First-principles data

PBEsol run on Zr2AgAuZn2 in P-6m2, at a pressure of 5 GPa finished: V/N = 16.6 Å3/atom
PET-OMAD-S (machine-learned potential) run on ScMo5 in Cmmm finished: V/N = 15.8 Å3/atom
r2SCAN run on Li3AgBr2 in I4/mmm finished: ΔE_f = -1.11 eV per atom
PBEsol run on CaLaNb2O6 in R32 finished: density of electronic states g(E) within roughly 0.2 eV on either side of the Fermi level = 0.463 states/eV per atom
EAM (force field) run on CoPdNi4 in P3m1, -1.2% uniaxial strain parallel to [11-20] (remark: without LO-TO splitting) finished: maximum zone-center phonon frequency (no LO-TO splitting) = 306 cm^-1
r2SCAN run on Ag2HgGeTe4 in I-42m, +1% (100) biaxial strain finished: unit cell dimension c = 12.84 Å, mass per unit volume = 6.386 g/cm3, average nearest-neighbour interatomic distance = 2.699 Å, shortest bond length from Ag to its first coordination sphere = 2.772 Å, maximum distance from Ag to its first-shell neighbors = 2.775 Å, out-of-plane strain normal to (100) = -1.389 %
HSE06 run on ScRh2CuB in P4/mmm finished: theoretical VBM–CBM gap = 0.00 eV
HSE12s run on LaHfC in Pmmn finished: density of electronic states g(E) within roughly 0.2 eV on either side of the Fermi level = 0.754 states/eV per atom